Q: What does r2SCAN meta-GGA give for Hg2P2Se6 (space group C2/c)?
A: The formation energy is -0.19 eV/atom.

Q: What does r2SCAN meta-GGA give for orthorhombic Sr₂CoMnO₅ (space group No. 46)?
A: The formation energy is -2.38 eV/atom.

Q: What does r2SCAN meta-GGA give for cubic Ho₃HfN₄ (space group No. 221)?
A: The formation energy is -1.98 eV/atom.

Task: estimate the r2SCAN+rVV10 result for rhombohedral Cs₃Ru₂I₉ (space group No. 160).
Answer: formation energy -0.84 eV/atom

Task: estimate the r2SCAN meta-GGA result for orthorhombic NaGeO(AsO₄) (space group No. 62).
Answer: formation energy -1.64 eV/atom

Task: estimate the r2SCAN meta-GGA result for tetragonal CaCo₂Ge₂ (space group No. 139).
Answer: formation energy -0.40 eV/atom

Q: What does DFT (PBE) give for tetragonal Cs₂KCl (space group No. 129)?
A: The formation energy is -0.93 eV/atom.

Q: What does r2SCAN+D4 give for hexagonal PF₃ (space group No. 186)?
A: The formation energy is -2.49 eV/atom.